Simulation summary

Formula	Space group	System	Functional	Remark	Result
In4SiS4	No. 9	-	vdW-DF	doubtful: it includes the strain energy of another functional's geometry	formation energy -0.6 eV/atom
Mg3BeN2O	P4/mmm	-	DFT (PBEsol)	-	lowest optical phonon at the zone centre (negative if imaginary) 178.0 cm⁻¹
VS2H	No. 160	ε_[1-100] = +1%, uniaxial	r2SCAN meta-GGA	doubtful	electron effective mass 0.98 m_e
Sn3NiMn2	No. 65	-	HSE06 hybrid DFT	-	magnetic moment 1.4 μB/atom
NbZrF6	No. 225	-	DFT (PBEsol)	doubtful: a missing or small moment may come from starting with too little spin, or none	calculated band gap 0.0 eV
Pd3ZrGe2Si2	No. 6	-	DFT (PBEsol)	-	volume 16 Å³/atom
Ta5W4Al	P4/mmm	-	SevenNet-l3i5 (machine-learned potential)	-	lowest optical phonon at the zone centre (negative if imaginary) 45.18 cm⁻¹
Sr3CaZr4O12	P-42m	-	rigid-ion Morse (force field)	-	volume 14 Å³/atom
InAl4P2Sb3	No. 44	ε_[001] = -0.75%, uniaxial	vdW-DF2	-	calculated band gap 0.3 eV
Mg3Hg2Se5	I-4m2	-	HSEsol	-	calculated band gap 1.3 eV
Cd4Mg2Se2S3Te	No. 8	+5.4% [100]/[010] shear strain	PBE0-1/3	-	calculated smallest direct gap 2.974 eV
PtCuPTe2	Cmc21	-	r2SCAN meta-GGA	-	lattice constant a 3.987 Å; lattice constant b 17.34 Å; lattice constant c 6.252 Å; density 8.375 g/cm³; mean distance to the nearest neighbour 2.485 Å; shortest distance from Te to its first shell of neighbours 2.489 Å
SbN3	No. 146	-	DFT-LDA	-	formation energy 0.7 eV/atom
Cd3Zn3Se5Te	No. 12	-	r2SCAN meta-GGA	-	density 6.494 g/cm³; mean distance to the nearest neighbour 2.603 Å; lattice constant a 12.85 Å; lattice constant b 5.600 Å; lattice constant c 8.012 Å; β of the conventional cell 110.5 °
rock-salt AlP	No. 225	-	sX-LDA	-	volume 16 Å³/atom
Sr2CaMgCl8	Pmmm	-	DFT (PBEsol)	-	volume 29 Å³/atom